Simulation summary

We ran r²SCAN+rVV10 on the Y2Si2O7(110)–Ag(111) interface and found that its interlayer distance at the interface is 2.39 Å. We ran r²SCAN+rVV10 with HSE06 band edges on WS2 on CdPSe3 (remark: this method failed a lab check: barrier for holes) and found that its VBM of CdPSe3 relative to WS2 is -0.384 eV. When the (10-11) facet of Sc2Fe3Si (No. 194) is calculated with r2SCAN meta-GGA, the surface energy σ is 2.10 J/m2. When Co2FeAl(110)/cubic CdS(110) is calculated with r²SCAN+rVV10 (remark: this method failed a lab check: work of separation), the ideal work of separation is 1.69 J/m2.